First-principles data

Compound	Space group	System	Theory	Remark	Work function [eV]
TaSiC2	Cm	(010) surface, 8.1 Å film	DFT-PBEsol	-	4.17
Ti2Sn	Cmcm	(001) surface, 6.6 Å film	DFT-r2SCAN	-	4.18
Cr5Al	P4/mmm	(110) surface, 8.1 Å film	DFT-PBEsol	doubtful	4.90
tetragonal Pd2Au2Al	No. 139	(1 0 1)-oriented surface, t_film = 8.6 Å	mBEEF	-	4.63